DFT results

PBEsol on r2SCAN geometries predicts that an interstitial Ge in organosilicate glass (SiCOH) where methyl groups number one-third of the Si atoms (charge state 0, ground-state site in each structural model, averaged over models) (remark: not checked against measurements; the glass is a bond-switching model) has a solution energy relative to bulk Ge of 2.06 eV and a solution energy with a gas-phase Ge atom as reference of -2.09 eV.
RPBE on r2SCAN geometries gives a substitutional indium impurity at the carbon site in titanium silicocarbide (space group P6_3/mmc) (remark: not checked against measurements) a dissolution energy of In with bulk In and diamond as reference states of 7.41 eV.
r²SCAN gives a substitutional vanadium impurity at the aluminum site in Ni2Al3 (space group P-3m1) (most favorable crystallographically distinct site, rich conditions limited only by the pure elements or spontaneous vacancies, no other intermetallics or compounds included) (remark: not checked against measurements) a defect formation energy of dissolved V, Ni-rich chemical potentials, bulk V reference of 0.51 eV and a defect formation energy of dissolved V, Al-rich chemical potentials, bulk V reference of 1.58 eV.
PBEsol on r2SCAN geometries predicts that interstitial Ta in Nb4N3 (space group I4/mmm) (remark: not checked against measurements; it pushes an atom of Nb off its site) has a solution energy of Ta relative to bulk Ta of 7.60 eV.